Computed values

Calculations on the (011) surface of La2Rh3Sn5 (Ibam) with r2SCAN+rVV10 yield an electron work function of 3.92 eV.